First-principles data

Crystal  Symmetry  System  Functional  Result
Sr2NbMoO6  C2/m  -  r2SCAN+U  max. atomic moment 1.63 Bohr magnetons; μ_0M_s 0.00 T; FM stabilisation energy against the most favourable competing order -54 meV per magnetic atom
Gd5Li(1 0 0) surface  Pmma, orthorhombic  -  DFT (r2SCAN)  r²SCAN adsorption energy of H -0.99 eV; r²SCAN adsorption energy of N -3.08 eV; r2SCAN adsorption energy of H relative to that of N 2.09 eV
B19 PtMo  -  -  DFT (r2SCAN)  G 149 GPa; Young's modulus 383 GPa
Cd15Hg8Mg8PbSe32  P-4, tetragonal  -  HSEsol  magnetic moment per atom 0.00 μB/atom
AlFe6Ge  P4/mmm, tetragonal  -  DFT (r2SCAN)  formation energy -0.10 eV/atom
Al2CdBr8  Pc, monoclinic  -  hybrid DFT (HSE06)  calculated bandgap energy 4.41 eV
CuBC4N4  F-43m, cubic  -  DFT (r2SCAN)  magnetic moment per atom 0.00 μB/atom
La3SiN  Pnma  (101) surface  DFT (r2SCAN)  surface energy γ 0.78 J/m2
Ti5La4Si4O22  C2/m, monoclinic  -  r2SCANh  calculated bandgap energy 0.64 eV
WC-type VN  P-6m2  (20-21) surface  DFT (r2SCAN)  surface energy γ 3.25 J/m2
Ca2VO4  Pbam  -  r2SCAN+U  formation energy -3.02 eV/atom
ZnCuAgSiTe4(1 0 1) surface  I-4, tetragonal  -  r2SCAN+rVV10  surface energy γ 0.48 J/m2